DFT results

crystal  symmetry  system  theory  remark  formation energy [eV]
Hg4CdAs2I4  P21  neutral antisite Hg on the Cd sublattice, 44-atom cell, chemical potentials of the pure elements  GGA-PBEsol  -  0.77
Au7Ag3 intermetallic  P-1  neutral Au vacancy (site 2 of 4), Ag-rich environment, 30 atoms per supercell  optB88-vdW  doubtful: it includes the strain energy of another functional's geometry  1.00
barium iron nickel phosphide (BaFeNiP2)  C2  neutral Ba vacancy, 30-atom cell, chemical potentials of the pure elements  r2SCAN meta-GGA  -  3.11
RhCu7  Fm-3m  neutral N interstitial, 32-atom cell, Rh-rich  HSE06 hybrid DFT  doubtful: it includes the strain energy of another functional's geometry  1.97
Ti3Nb2Al2C3  R-3m  neutral C interstitial, 40-atom cell, from the pure elements  HSE06 hybrid DFT  doubtful: it includes the strain energy of another functional's geometry  1.51
Fe5Co7Pt2 intermetallic  C2/m  neutral antisite Fe on the Co sublattice (next to 6 Co, 7 Fe and 1 Pt), 28-atom cell, chemical potentials of the pure elements  r2SCAN meta-GGA  -  0.25
magnesium rhodium cobalt silicide (MgRhCoSi)  F-43m  neutral antisite Mg on the Co sublattice, 32-atom cell, chemical potentials of the pure elements  PET-OMat-S (machine-learned potential)  -  1.34
ordered Ba0.75Sr0.25Mg  P4/mmm  neutral antisite Ba on the Mg sublattice (14-fold site), 32-atom cell, chemical potentials of the pure elements  LAK  doubtful: it includes the strain energy of another functional's geometry  0.67
B2 RbH  -  neutral Rb vacancy, Rb-rich environment, 32 atoms per supercell  WC  doubtful: it includes the strain energy of another functional's geometry  1.87
SnSi2Ge3  P63mc  neutral antisite Si on the Ge sublattice (next to 3 Si and 1 Sn), 36-atom cell, chemical potentials of the pure elements  GGA-PBEsol  -  0.07
FeNi2  P-62m  neutral Fe vacancy (site 1 of 2), 27-atom cell, Fe-rich  HSE06 hybrid DFT  doubtful: it includes the strain energy of another functional's geometry  0.83
Pb2SrO2Cl2  C2/m  neutral antisite Sr on the Pb sublattice, 28-atom cell, chemical potentials of the pure elements  HSE06 hybrid DFT  doubtful: it includes the strain energy of another functional's geometry  -3.72